DFT results

According to LAK on r²SCAN geometries, an In atom (bonded to 6 O; 3.27 Å from the defect) at an O vacancy holding two H (charge +2; as one H on metal and a hydroxyl; the missing O was bonded to 2 In and 2 Ga; nearest metals Ga at 1.8 Å, In at 2.4 Å, Ga at 2.4 Å, In at 2.4 Å and Ga at 3.4 Å) in amorphous In-Ga-O with In:Ga = 3:1 (remark: such values missed their lab check, which had only other elements; a learned potential made the glass) has a ¹¹⁵In quadrupole coupling C_Q (eQV_zz/h) of 258 MHz.
According to r²SCAN, an In atom (bonded to 5 O at 2.01 to 2.30 Å) in amorphous In-Zn-O with In:Zn = 2:1 (pristine, quenched model 4) (remark: such values missed their lab check, which had only other elements; a learned potential made the glass) has a ¹¹⁵In quadrupole coupling C_Q (eQV_zz/h) of -306 MHz and a η (EFG) of 0.62.
At the r²SCAN level, an In atom (bonded to 6 O at 2.05 to 2.57 Å) in amorphous 4:1:1 indium-gallium-zinc oxide (pristine, quenched model 5) (remark: such values missed their lab check, which had only other elements; a learned potential made the glass; the sign means little, as η is near 1) shows a ¹¹⁵In quadrupole coupling C_Q (eQV_zz/h) of -220 MHz and a η (EFG) of 1.
At the LAK on r²SCAN geometries level, an In atom (bonded to 6 O; 3.58 Å from the defect) at interstitial H (charge -1; as H on metal; nearest metals In at 2.0 Å, In at 2.0 Å, Ga at 3.0 Å, Ga at 3.2 Å and In at 3.5 Å) in amorphous In-Ga-O with In:Ga = 2:1 (remark: such values missed their lab check, which had only other elements; a learned potential made the glass; usually not the lowest form at this charge; includes a lasting rearrangement of the glass) shows a ¹¹⁵In quadrupole coupling C_Q (eQV_zz/h) of 166 MHz.